CrMoC2 (P63/mmc), vanadium replacing Cr, substitution level 1/8 | DFT-PBEsol | N(E) within ~0.4 eV of E_F 0.586 states/eV per atom
Sn6GeSi5 (Pm), neutral F interstitial, 24-atom cell | optB88-vdW | N(E) within ~0.4 eV of E_F 0.195 states/eV per atom
SnPt3La (P2) | DFT-PBEsol (remark: doubtful: it relaxed to a cell whose proportions differ from the given one's by over 8%) | N(E) within ~0.4 eV of E_F 0.406 states/eV per atom
Sn2PtLa (P21/m) | r²SCAN+SOC | N(E) within ~0.4 eV of E_F 0.355 states/eV per atom
V2W5C2N5 (P3m1), Mo substituting for W (site 4 of 5), 20% Mo | hybrid DFT (HSE06) | N(E) within ~0.4 eV of E_F 0.259 states/eV per atom
In4Au5AgSb4 (P-1) | DFT-PBEsol | N(E) within ~0.4 eV of E_F 0.380 states/eV per atom
Ti3TaRu3Co (P4mm), neutral Ti vacancy (site 3 of 3), 32-atom cell | DFT (r2SCAN) | N(E) within ~0.4 eV of E_F 0.454 states/eV per atom | spin polarization near the Fermi level 35.02 % | total spin magnetic moment of the cell 5.582 Bohr magnetons | largest atomic spin magnetic moment 1.570 Bohr magnetons
Ga3Cu2Sc (P6/mmm) | hybrid DFT (HSE06) | N(E) within ~0.4 eV of E_F 0.248 states/eV per atom
NiLa2S (Cmcm), V_{La}[0] center (7-fold site), 32-atom simulation cell | HSE03 | N(E) within ~0.4 eV of E_F 0.578 states/eV per atom
PdTa3 (Pm-3n), Zn_{Pd} center, substitution level 1/8 | HSE12 | N(E) within ~0.4 eV of E_F 0.611 states/eV per atom
Sc3AsTe3 (P21/m), Sb_{As} center, substitution level 1/4 | AM05 | N(E) within ~0.4 eV of E_F 0.216 states/eV per atom
LaPdZn2Si (Imm2) | DFT-PBEsol | N(E) within ~0.4 eV of E_F 0.530 states/eV per atom
YbCoIn5 (P4/mmm), Sn substituting for In (12-fold site), 1 in 20 | DFT (r2SCAN) (remark: doubtful: the average over energy may be far from the value at the Fermi level itself, and can even change the other way) | N(E) within ~0.4 eV of E_F 1.264 states/eV per atom
Mo5RuAl2 (P-4m2) | rMS-RPBEl | N(E) within ~0.4 eV of E_F 0.559 states/eV per atom
KCd4As3 (R-3m), S substituting for As (8-fold site), 1 in 12 | DFT-PBEsol | N(E) within ~0.4 eV of E_F 0.122 states/eV per atom
NbTa5C6 (P-3m1) | BLYP | N(E) within ~0.4 eV of E_F 0.314 states/eV per atom
Hf4NiPtSi6 (Fmm2) | optPBE-vdW | N(E) within ~0.4 eV of E_F 0.313 states/eV per atom | ΔH_mix relative to Hf2NiSi3 (Fmmm) and Hf2PtSi3 (Fmmm) 1.256 meV per atom
CuTa8N9 (R3m), pair in the far arrangement | HISS | N(E) within ~0.4 eV of E_F 0.190 states/eV per atom
Al8MgSr3 (R3m), Sr_{Mg}[0] center, 48-atom simulation cell | hybrid DFT (HSE06) | N(E) within ~0.4 eV of E_F 0.459 states/eV per atom
ZnPdIr2Sc4 (R-3m) | DFT (r2SCAN) | N(E) within ~0.4 eV of E_F 0.511 states/eV per atom
Pd12Bi11AsSb4 (P1) | DFT (r2SCAN) | N(E) within ~0.4 eV of E_F 0.451 states/eV per atom
Bi4Pd8Ag3Y (I4/mmm) | DFT (r2SCAN) | N(E) within ~0.4 eV of E_F 0.421 states/eV per atom | ΔH_mix relative to YPd2Bi (P4/mmm) and AgPd2Bi (P4/mmm) 0.301 meV per atom
GaPd2Mg (Fm-3m), Al_{Mg} center, substitution level 1/8 | DFT-PBEsol | N(E) within ~0.4 eV of E_F 0.392 states/eV per atom
hexagonal gadolinium(III) hydride (P-3c1), V_{H}[0] center (12-fold site), 24-atom simulation cell | SOGGA | N(E) within ~0.4 eV of E_F 0.144 states/eV per atom | total spin magnetic moment of the cell 42.81 Bohr magnetons | largest atomic spin magnetic moment 6.879 Bohr magnetons
Ni2MoSi3 (Pmc21) | hybrid DFT (HSE06) | N(E) within ~0.4 eV of E_F 0.161 states/eV per atom
Ti2IrRhNi2Al2 (P-4m2), neutral Al vacancy, 32-atom cell | v2-sregTM | N(E) within ~0.4 eV of E_F 0.758 states/eV per atom
Cu3AsS4 (P-43m) | HSE12 | N(E) within ~0.4 eV of E_F 0.094 states/eV per atom
IrRu2Ti4 (P-1) | DFT (LDA) | N(E) within ~0.4 eV of E_F 0.636 states/eV per atom
AuGa2Se4 (P-42m), Fe substituting for Ga, 1 in 8 | DFT (r2SCAN) | N(E) within ~0.4 eV of E_F 0.367 states/eV per atom
MoW7 (R-3m), Ta_{Mo} center, substitution level 1/4 | optB86b-vdW | N(E) within ~0.4 eV of E_F 0.531 states/eV per atom
Au13Pd3 (Amm2), V_{Au}[0] center (site 3 of 7), 32-atom simulation cell | r²SCAN+D3(BJ)-ATM | N(E) within ~0.4 eV of E_F 0.303 states/eV per atom
MnCu3La2Ge4 (C222), Sb_{Ge} center (site 1 of 3), substitution level 1/12 | DFT-PBEsol | N(E) within ~0.4 eV of E_F 0.447 states/eV per atom | spin polarization near the Fermi level -14.50 % | total spin magnetic moment of the cell 11.3 Bohr magnetons | largest atomic spin magnetic moment 3.362 Bohr magnetons